Crystal & Space group & Case & Theory & Lowest optical phonon at the zone centre (negative if imaginary) [cm⁻¹] \\
\hline
Y₂OH₄ & R3̄m, no. 166 & - & GGA-PBEsol & 116.8 \\
TiCrRu5Ir & Amm2 & at 16 GPa & r2SCAN meta-GGA & 111.5 \\